Formula	System	Method	Remark	Result
a-HfO2 (6.7 OH/nm²)	reaction O-[C2H6ClSi]* + HfCl4 → O-HfCl3* + [C2H6ClSi]Cl at a full inhibitor layer of dichlorodimethylsilane (bound by SiMe2Cl2 + H* → SiC2H6Cl* + HCl; 3.3 per nm²), less one molecule per cell,, 1.19 nm² periodic slab model	ωB97M-V//r²SCAN+rVV10	not checked against measurements; one patch of a glass that a learned potential made; other bonds change too	ΔE_rxn (separated reactants → adsorbed products) -0.26 eV; ΔE, separated reactants → separated products -0.40 eV
amorphous MoO3 with 4.1 OH/nm² (model of the native oxide on Mo)	reaction C4H12NSi* + H2 → C4H13NSi + H* at a full inhibitor layer of bis(dimethylamino)dimethylsilane (bound by SiMe2(NMe2)2 + H* → SiC4H12N* + C2H7N; 2.0 per nm²), 1.46 nm² periodic slab model	optB88-vdW//r²SCAN+rVV10	r2SCAN+rVV10 missed its lab check on layers' densities and losses; one patch of a glass that a learned potential made	ΔE, separated reactants → separated products 2.00 eV
methylated amorphous SiO2 as a model for SiOCH, with 2.8 Si–CH3 nm⁻² and 1.4 OH nm⁻²	reaction O-H* + Ir(MeCp)(chd) → O-Ir(MeCp)(chd·H)* (Ir(MeCp)(chd) = (1,3-cyclohexadiene)(methylcyclopentadienyl)iridium), 1.45 nm² periodic slab model	rev-vdW-DF2//r²SCAN+rVV10	not checked against measurements; one patch of a glass that a learned potential made; the slab may have a lower form	ΔE_rxn (separated reactants → adsorbed products) -0.46 eV
bare tungsten(110)	reaction C4H10N* + H2 → BuNH2 + H* at a full inhibitor layer of butylamine (bound by BuNH2 → C4H10N* + ½ H2; 6.1 per nm²), 1.48 nm² periodic slab model	RPBE//r²SCAN+rVV10	r2SCAN+rVV10 missed its lab check on layers' densities and losses	ΔE_rxn (separated reactants → adsorbed products) 0.36 eV; ΔE, separated reactants → separated products -1.68 eV; reaction energy for desorption of the gaseous product -2.03 eV
bare copper(111)	reaction HfCl4 → HfCl3* + Cl* at a full inhibitor layer of 1,3-diisopropylimidazol-2-ylidene (bound by IiPr → IiPr*; 1.3 per nm²), 1.48 nm² periodic slab model	optB88-vdW//r²SCAN+rVV10	not checked against measurements	ΔE_rxn (separated reactants → adsorbed products) -0.79 eV
bare TiN(100) slab	reaction [C4H9S]* + AlHMe2 → Me* + [C4H9S]AlHMe (AlHMe2 = hydridodimethylaluminium) at a full inhibitor layer of butanethiol (bound by BuSH → C4H9S* + ½ H2; 5.6 per nm²), 1.78 nm² periodic slab model	optB88-vdW//r²SCAN+rVV10	not checked against measurements; in the adsorbed product the ligand only bridges to the surface; other bonds change too; the reference layer relaxed to a lower form	ΔE_rxn (separated reactants → adsorbed products) 0.22 eV
bare ruthenium(10-10)	reaction [C6H5N]H* + MoO2Cl2 → [C6H5N]MoOCl2(OH)* at a full inhibitor layer of aniline (bound by aniline → C6H6N* + ½ H2; 3.3 per nm²), 0.92 nm² periodic slab model	optB88-vdW//r²SCAN+rVV10	not checked against measurements; its electronic state is in doubt; r2SCAN+rVV10's magnetism here may be an artefact	ΔE_rxn (separated reactants → adsorbed products) -0.95 eV
OH-terminated disordered RuO2 layer on Ru(0001) at 3.8 OH/nm², modelling native ruthenium oxide	reaction C4H9S* + H2 → BuSH + H* at a full inhibitor layer of butanethiol (bound by BuSH + OH* → C4H9S* + H2O; 3.8 per nm²), 1.57 nm² periodic slab model	rev-vdW-DF2//r²SCAN+rVV10	r2SCAN+rVV10 missed its lab check on layers' densities and losses; its electronic state is in doubt; one patch of a glass that a learned potential made	annealed-surface reaction energy, separated reactants to separated products 1.28 eV
bare Mo(110)	reaction Mo(cht)(CO)3 → Mo(cht)(CO)2* + CO* (Mo(cht)(CO)3 = tricarbonyl(cycloheptatriene)molybdenum) at a full inhibitor layer of acetic acid (bound by AcOH → C2H3O* + O* + ½ H2; 3.9 per nm²), less one molecule per cell,, 1.54 nm² cell	rev-vdW-DF2//r²SCAN+rVV10	not checked against measurements	ΔE_rxn (separated reactants → adsorbed products) -1.54 eV
hydroxylated monoclinic ZrO2(-111), with 4.5 bridging OH per nm², carrying the product of O-H* + MoO2(acac)2 → O-MoO2(acac)* + Hacac	reaction MoO2(acac)* + H2 → (MoO2(acac)·H2)* (with its H-H bond parted), 1.33 nm² cell	ωB97M-V//r²SCAN+rVV10	not checked against measurements; its electronic state is in doubt	ΔE_rxn (separated reactants → adsorbed products) -0.70 eV
OH-terminated a-WO3 (4.1 OH/nm²) as a model for tungsten native oxide	reaction O-H* + Hf(NMe2)4 → O-Hf(NMe2)3* + HNMe2 (Hf(NMe2)4 = tetrakis(dimethylamido)hafnium) at a full inhibitor layer of butylphosphonic acid (bound by BuPO3H2 + OH* → PC4H10O3* + H2O; 1.4 per nm²), 1.46 nm² periodic slab model	rev-vdW-DF2//r²SCAN+rVV10	not checked against measurements; may be too low, as electrons probably enter the slab's coarsely sampled conduction band; one patch of a glass that a learned potential made	ΔE_rxn (separated reactants → adsorbed products) -1.97 eV; ΔE, separated reactants → separated products -1.48 eV
bare TaN(100) (cubic, distorted)	reaction Hf(NMe2)4 → C8H23HfN4* + H* (by C-H scission, on the surface's metal atoms; Hf(NMe2)4 = tetrakis(dimethylamido)hafnium) at a full inhibitor layer of (dimethylamino)trimethylsilane (bound by SiMe3(NMe2) → SiC5H14N* + ½ H2; 1.9 per nm²), less one molecule per cell,, 1.54 nm² periodic slab model	optB88-vdW//r²SCAN+rVV10	not checked against measurements; its electronic state is in doubt; no path to this product was searched; the ideal slab's distortion is peculiar to this cell	ΔE_rxn (separated reactants → adsorbed products) -1.75 eV
a-Al2O3 (7.2 OH/nm²)	reaction O-[C8H11O2Si]* + MoCl5 → O-MoCl4* + [C8H11O2Si]Cl at a full inhibitor layer of trimethoxy(phenyl)silane (bound by SiPh(OMe)3 + H* → SiC8H11O2* + CH4O; 1.8 per nm²), less one molecule per cell,, 1.11 nm² periodic slab model	optB88-vdW//r²SCAN+rVV10	not checked against measurements; one patch of a glass that a learned potential made; the slab has a lower form	ΔE_rxn (separated reactants → adsorbed products) -2.25 eV; ΔE, separated reactants → separated products -0.18 eV
bare TiSi2(001) in the C54 phase	reaction MoCl5 → MoCl4* + Cl* at a full inhibitor layer of bis(dimethylamino)dimethylsilane (bound by SiMe2(NMe2)2 → SiC4H12N* + C2H6N*; 1.3 per nm²), 1.57 nm² periodic slab model	optB88-vdW//r²SCAN+rVV10	not checked against measurements; other bonds change too; the inhibitors move aside, over an unknown barrier; the slab has a lower form	ΔE_rxn (separated reactants → adsorbed products) -5.24 eV
β-Si3N4(0001) with 6.0 OH and 6.0 NH per nm², carrying the product of O-H* + Ru(cymene)(chd) → O-Ru(cymene)(chd·H)*	reaction Ru(cymene)(chd·H)* + H2 → Ru(chd·H)(H2)* + cymene, 1.50 nm² periodic slab model	optB88-vdW//r²SCAN+rVV10	not checked against measurements; the slab has a lower form	ΔE, separated reactants → separated products 1.25 eV